Compound	System	Theory	Remark	Result
indium solute at the Σ11[1-10](332) symmetrical tilt grain boundary in face-centered cubic copper	Cu substitutional site, 3.6 Å off the boundary plane, 1 solute/1.20 nm²	r2SCAN	this method missed its lab check	segregation energy from a substitutional site in bulk Cu (negative if bound) -0.33 eV
Ru at the coincidence interface of Cu(111) with two sheets of 2H-MoS2	substitution at the most open Cu site, coverage one solute per 1.04 nm², 19 and 12 surface cells matched, relative rotation 6.6°, MoS2 strained -0.2% and -0.2%	r²SCAN+rVV10	not checked against measurements; an idealized interface, with no sites tried inside the MoS2; the solute relaxes over 1 Å off that site	segregation energy from a substitutional site in bulk Cu (negative if bound) -0.47 eV
Re at the Cu(111)/TiN(111) coincidence interface with Ti-terminated TiN	substitution at the most compressed Cu site, coverage one solute per 0.66 nm², 4 and 3 surface cells matched, relative rotation 30°, TiN strained -2.4% and -2.4%	r2SCAN	not checked against measurements; an idealized interface, with no sites tried inside the TiN	segregation energy from a substitutional site in bulk Cu (negative if bound) -0.20 eV
Pd at the coincidence interface between Cu(111) and bilayer graphene	solute replacing Cu at its most compressed site, area per solute 0.66 nm², 12:13 surface unit-cell matching, misorientation 16.1°, graphene ε = -1.5% / -1.5%	r²SCAN+rVV10	not checked against measurements; an idealized interface, with no sites tried inside the graphene	segregation energy from a substitutional site in bulk Cu (negative if bound) 0.04 eV
Au at the Cu(111)/3C-SiC(111) coincidence interface with Si-terminated SiC	areal solute density 1/0.72 nm⁻², commensurate 13:9 surface cells, θ = 13.9°, ε(SiC) = -1.4%, -1.4%	RPBE	not checked against measurements; an idealized interface, with no sites tried inside the SiC	segregation energy from a substitutional site in bulk Cu (negative if bound) (most stable site) -0.40 eV